* In2ZnGeN4 [Pna21]: r²SCAN density 6.57 g cm⁻³, E_compound − E_competing phases 33 meV atom⁻¹, atomisation energy per atom 3.83 eV atom⁻¹
* SiAs4Se8 [F-43m]: r2SCAN+rVV10 density 4.91 g cm⁻³, E_compound − E_competing phases 49 meV atom⁻¹, atomisation energy per atom 3.15 eV atom⁻¹